First-principles data

Calculations on the (110) face of Ir5ScTi4 (P4/mmm, No. 123) (d_slab = 8.3 Å) with DFT (r2SCAN) yield a work function Φ of 4.35 eV. With DFT (r2SCAN), we obtain for the (100) face of Al2GaV5 (I4/mmm, No. 139) (d_slab = 7.3 Å) a work function Φ of 4.51 eV. With hybrid DFT (HSE06), we obtain for the (110) face of AgNiTi (I4mm, No. 107) (d_slab = 8.9 Å) a work function Φ of 4.43 eV. Calculations on the (001) surface of Pt8Sn (I4/mmm) (5.9 Å film) with r²SCAN+SOC yield a work function Φ of 5.43 eV. With DFT-PBEsol, we obtain for the (11-20) face of Au2SbSn (R3m, No. 160) (d_slab = 4.1 Å) a work function Φ of 4.56 eV. Calculations on the (001) face of Ag3Pt2 (I4/mmm, No. 139) (d_slab = 10.3 Å) with v2-sregTM yield a work function Φ of 4.57 eV. Calculations on the (110) surface of CoPt4Pd (P4/mmm) (7.7 Å film) with v2-sregTM yield a work function Φ of 5.37 eV. With hybrid DFT (HSE06), we obtain for the (100) face of AgMgSr6 (I4/mmm, No. 139) (d_slab = 5.7 Å) a work function Φ of 2.50 eV.